At the DFT-r2SCAN level, TaN on Ge(001) shows a γ_int of 0.88 J/m2. According to DFT-r2SCAN, YRh5 in contact with AlN(0001) has a γ_int of 0.43 J/m2. At the DFT-r2SCAN level, Zr5Pb3 on 6H-SiC(0001) shows a γ_int of 0.85 J/m2. At the DFT-r2SCAN level, ZrPt3 in contact with CdZnTe2(001) shows a γ_int of 1.27 J/m2. At the DFT-r2SCAN level, ErSb in contact with GaN(0001) shows a γ_int of 0.59 J/m2. At the DFT-r2SCAN level, Yb3Si5 in contact with Ga2AsSb(110) shows a γ_int of 0.04 J/m2. According to DFT-r2SCAN, Ni in contact with SiGe(110) has a γ_int of -0.85 J/m2. At the DFT-r2SCAN level, Er3Si5 in contact with ZnO(000-1) shows a γ_int of -4.18 J/m2. According to DFT-r2SCAN, MoN in contact with GaSb(100) has a γ_int of 0.80 J/m2. At the DFT-r2SCAN level, Yb3Ge5 in contact with InP(110) shows a γ_int of 0.00 J/m2. According to DFT-r2SCAN, Dy in contact with c-BN(110) has a γ_int of 0.69 J/m2. At the DFT-r2SCAN level, Yb in contact with AlAs(001) shows a γ_int of -1.61 J/m2.